Cu2Sb-type MnAlGe in P4/nmm, (001) surface / RPBE / adsorption energy of H by RPBE: -0.25 eV
U2C2Se in P-3m1, (01-11) surface, slab: large / RPBE / adsorption energy of H by RPBE: -0.34 eV / adsorption energy of CH3 by RPBE: 0.47 eV / adsorption energy of H less that of CH3 by RPBE: -0.81 eV